Calculated properties

Within rVV10, a 2D sheet of monoclinic Ga2Se3 [C2/m] (thickness 1 layer) is found to have an electron effective mass m* of 0.19 m₀.
Within r2SCAN+rVV10+SOC, rhombohedral CsScS2 [R3m] is found to have an electron effective mass m* of 0.62 m₀.
Within DFT-r2SCAN, orthorhombic Ba2Sr2PbTe5 [Amm2] is found to have an electron effective mass m* of 0.21 m₀.
Within DFT-PBEsol, Cd4HgSeTe4 [P1] (remark: doubtful: the gap is so narrow that the bands may be inverted) is found to have an electron effective mass m* of 0.03 m₀.
Cu2HfSeS2 [P21/m] was studied in DFT-r2SCAN (remark: doubtful), where its electron effective mass m* equals 0.81 m₀.
Within HSE12s, monoclinic BaSr2TeS2 [Cc] (remark: doubtful) is found to have an electron effective mass m* of 0.41 m₀.
Within DFT (LDA), orthorhombic Li2ZnGeO4 [Pmn21] is found to have an electron effective mass m* of 0.38 m₀.
Within DFT-HSE06, orthorhombic ordered MgS0.6Te0.4 [Immm] (remark: doubtful) is found to have an electron effective mass m* of 0.27 m₀.
Within HISS, rhombohedral CuCoS2 [R-3m] (remark: doubtful) is found to have an electron effective mass m* of 0.51 m₀.
monoclinic GaAl4P4Sb [C2] was studied in DFT-r2SCAN, where its electron effective mass m* equals 0.36 m₀.
monoclinic Pb2Sn2TeSe3 [Cm] was studied in rev-vdW-DF2 (remark: doubtful), where its electron effective mass m* equals 0.19 m₀.
Within DFT-HSE06, monoclinic BeMg2Te2Se [Cm] is found to have an electron effective mass m* of 0.24 m₀.
rhombohedral Rb2MnHgCl6 [R-3] was studied in r2SCAN+rVV10 (remark: not the ground state), where its electron effective mass m* equals 0.34 m₀.
Within HISS, a sheet of In3Ga5Se4S4 [Pm] (2 layers) is found to have an electron effective mass m* of 0.26 m₀.
Within OFR2, trigonal CaSn2Te3 [P-3m1] is found to have an electron effective mass m* of 0.18 m₀.
orthorhombic CsHg2GaSe4 [I222] was studied in DFT-r2SCAN, where its electron effective mass m* equals 0.27 m₀.
Within PBEsol+D3, monoclinic Ba2Bi3SbO8 [Cm] (remark: doubtful) is found to have an electron effective mass m* of 1.48 m₀.
CsRb3Ca2H8 [Amm2] was studied in DFT-HSE06, where its electron effective mass m* equals 0.76 m₀.
Within optB88-vdW, monoclinic Y2In2SeS5 [Cm] is found to have an electron effective mass m* of 0.19 m₀.
tetragonal Cu2ZnBr4 [P-42m] was studied in BLYP, where its electron effective mass m* equals 0.27 m₀.
hexagonal CaCdPH [P63mc] was studied in HISS, where its electron effective mass m* equals 0.44 m₀.
Within DFT-r2SCAN, a sheet of Bi2Sb2TeSe5 is found to have an electron effective mass m* of 0.13 m₀.
Within HISS, trigonal ordered Rb0.5K2.5P [P3m1] is found to have an electron effective mass m* of 0.21 m₀.
Within DFT-r2SCAN, rhombohedral Li2CaMgBr6 [R3] is found to have an electron effective mass m* of 0.36 m₀.